Computed values

HSE06 gives interstitial H in amorphous InGaZnO4 of low density (5.53 g/cm³) (mean over 5 sites with 1 In + 1 Zn around the site) (remark: a learned potential made the glass; probably too shallow; leaves out levels buried in the valence band) a filled Kohn-Sham level of H relative to the conduction band minimum (charge -1) of -2.00 eV.
HSE06 gives H interstitial in amorphous In-Zn-O (In:Zn = 1:3) (average over sites) (remark: a learned potential made the glass; probably too shallow; leaves out levels buried in the valence band, so may be too shallow; some of its traps are shallow in r2SCAN, and may ionise in a larger cell) a filled Kohn-Sham level of H relative to the conduction band minimum (charge -1) of -1.57 eV.
DD-PBE0 gives H_i defect in amorphous In-Ga-Zn oxide, cation ratio In:Ga:Zn = 3:2:1 (average over sites) (remark: a learned potential made the glass; leaves out levels buried in the valence band, so may be too shallow) a filled Kohn-Sham level of H relative to the conduction band minimum (charge -1) of -2.76 eV.